DFT results

When O-site Cl in bixbyite In₂O₃ (net charge +1 e) is calculated with r2SCAN meta-GGA, the In Bader charge (one atom, 2.4 Å from the defect center) is 1.89 e, the mean Bader charge on 2 In atoms at 2.5 Å from the defect centre is 1.90 e, the In Bader charge (one atom, 2.6 Å from the defect center) is 1.90 e, the O Bader charge (one atom, 2.7 Å from the defect center) is -1.28 e, the O Bader charge (one atom, 2.8 Å from the defect center) is -1.28 e and the O Bader charge (one atom, 2.9 Å from the defect center) is -1.28 e. When an excess In atom dissolved in porous OSG (SiCOH) at two methyl groups per three Si (charge state q = 0, lowest-energy site per supercell, averaged over supercells) is calculated with r2SCAN meta-GGA (remark: the glass is a bond-switching model), the Bader charge of In is 0.12 e and the total magnetic moment is 1 μ_B.